{"compound": "hexagonal cobalt metal", "space_group": "P63/mmc", "system": "P randomly substituted for Co, defect-to-lattice-site ratio 12.0:100, initial spin moments aligned parallel", "method": "PBEsol", "typical nearest-neighbour P–P separation [Å]": 2.90, "typical distance d(P–Co) to the closest Co atom [Å]": 2.23, "typical nearest-neighbour Co–Co separation [Å]": 2.39}
{"compound": "amorphous Cu65P35", "system": "melt-quenched", "method": "PBEsol", "remark": "a learned potential made the glass", "typical distance from each P atom to its closest P neighbor [Å]": 2.24, "characteristic distance from P to its nearest Cu neighbour [Å]": 2.24, "typical distance from each Cu atom to its closest Cu neighbor [Å]": 2.50}
{"compound": "Ir", "space_group": "Fm-3m", "system": "randomly placed P atoms on Ir sites, 12.0 per 100 lattice sites", "method": "PBEsol", "remark": "many defects may have changed form on relaxing; not fully relaxed", "typical nearest-neighbour P–P separation [Å]": 3.18, "typical distance d(P–Ir) to the closest Ir atom [Å]": 2.35, "typical nearest-neighbour Ir–Ir separation [Å]": 2.64}